{"formula": "copper (Cu)", "sg": "Fm-3m, cubic", "case": "atomic phosphorus adsorbed on the (111) surface, P adsorbed mid-terrace on unreconstructed vicinal (332), coordinated to 4 terrace Cu, close-packed B-type steps (triangular microfacet), terrace width 11.7 Å, one P per 7.6 Å of step", "xc": "RPBE on rescaled PBEsol geometries", "remark": "not checked against measurements", "ΔE vs. lowest-energy terrace site [eV]": 0.07}